DFT-PBE predicts that a neutral gallium-site vacancy (site 2 of 6) in a sheet of ordered GaTe0.5Se0.5 (36-site supercell) has a separation of the outermost nuclei along the surface normal of 5.400 Å, a mean outward relaxation of the nearest neighbours around the defect of -0.152 Å and a maximum host-atom displacement of 1.121 Å.
DFT-PBE gives a neutral antimony-site vacancy (next to 3 Se and 2 Te) in a sheet of ordered AsSbSe1.5Te1.5 (30-site supercell) a separation of the outermost nuclei along the surface normal of 4.250 Å, a mean outward relaxation of the nearest neighbours around the defect of -0.048 Å and a maximum host-atom displacement of 0.604 Å.
DFT-r2SCAN predicts that a neutral oxygen-site vacancy in a sheet of H2CdO2 (35-site supercell) has a separation of the outermost nuclei along the surface normal of 4.189 Å, a mean outward relaxation of the nearest neighbours around the defect of -1.219 Å and a maximum host-atom displacement of 1.219 Å.
DFT-PBEsol gives a neutral S-on-Sn antisite in a sheet of SnS2 (36-atom cell) a separation of the outermost nuclei along the surface normal of 2.941 Å, a mean outward relaxation of the nearest neighbours around the defect of -0.124 Å and a maximum host-atom displacement of 0.131 Å.
DFT-PBEsol predicts that a neutral S vacancy in a sheet of TiS2 (48-atom cell) has a separation of the outermost nuclei along the surface normal of 3.020 Å, a mean outward relaxation of the nearest neighbours around the defect of 0.379 Å and a maximum host-atom displacement of 0.382 Å.
DFT-PBEsol predicts that a neutral Al vacancy (next to 1 Al and 3 Se) in a sheet of Al2SeS (36-atom cell) has a separation of the outermost nuclei along the surface normal of 5.029 Å, a mean outward relaxation of the nearest neighbours around the defect of -0.715 Å and a maximum host-atom displacement of 1.082 Å.
DFT-PBEsol gives P substituting for Se in a sheet of HfSe2 (5.56% P) a separation of the outermost nuclei along the surface normal of 3.393 Å, a ⟨d⟩ from the doped site to its 3 NNs of 2.487 Å and a relative change in area per atom of 1.587 %.
DFT-r2SCAN gives substitutional antimony on the cadmium site in a sheet of cadmium dichloride (dopant: Sb, 14.3%) a separation of the outermost nuclei along the surface normal of 2.897 Å, a ⟨d⟩ from the doped site to its 6 NNs of 2.847 Å and a relative change in area per atom of 5.346 %.
DFT-PBEsol predicts that neutral sulfur on the antimony site (next to 2 S and 4 Te) in a sheet of ordered Sb2S1.5Te1.5 (20-site supercell) has a separation of the outermost nuclei along the surface normal of 7.568 Å, a mean outward relaxation of the nearest neighbours around the defect of 0.217 Å and a maximum host-atom displacement of 1.113 Å.
DFT-PBEsol gives a neutral S vacancy in a sheet of NbSSe (36-atom cell) a separation of the outermost nuclei along the surface normal of 3.288 Å, a mean outward relaxation of the nearest neighbours around the defect of 0.243 Å and a maximum host-atom displacement of 0.601 Å.
DFT (LDA) gives substitutional fluorine on the sulfur site in a sheet of SnSSe (dopant: F, 25%) a separation of the outermost nuclei along the surface normal of 3.150 Å, a ⟨d⟩ from the doped site to its 3 NNs of 2.402 Å and a relative change in area per atom of 0.296 %.
DFT-PBE gives a neutral fluorine-site vacancy in a sheet of cadmium difluoride (36-site supercell) a separation of the outermost nuclei along the surface normal of 2.108 Å, a mean outward relaxation of the nearest neighbours around the defect of 0.142 Å and a maximum host-atom displacement of 0.201 Å.
DFT-PBEsol gives neutral bromine on the iodine site in a sheet of ordered LaCI0.5Br0.5 (24-site supercell) a separation of the outermost nuclei along the surface normal of 7.079 Å, a mean outward relaxation of the nearest neighbours around the defect of -0.013 Å and a maximum host-atom displacement of 0.018 Å.
DFT-PBEsol predicts that a neutral S vacancy in a sheet of WS2 (under +1.2% of biaxial strain in its plane, 36-atom cell) has a separation of the outermost nuclei along the surface normal of 3.210 Å, a mean outward relaxation of the nearest neighbours around the defect of -0.023 Å and a maximum host-atom displacement of 0.080 Å.
DFT-PBEsol gives a neutral antimony-site vacancy (next to 3 S and 3 Te) in a sheet of SnSb2S2Te2 (biaxial strain ε_∥ = -0.5%, cell size 28 atoms) a separation of the outermost nuclei along the surface normal of 10.06 Å, a mean outward relaxation of the nearest neighbours around the defect of 0.003 Å and a maximum host-atom displacement of 0.319 Å.
DFT-PBEsol gives a neutral oxygen-site vacancy (site 4 of 4) in a sheet of W4S3O5 (36-site supercell) a separation of the outermost nuclei along the surface normal of 3.397 Å, a mean outward relaxation of the nearest neighbours around the defect of -0.003 Å and a maximum host-atom displacement of 0.061 Å.